Task: estimate the rev-vdW-DF2 result for PtSnSe₄ (C2/m).
Answer: V/N 23.4 Å^3/atom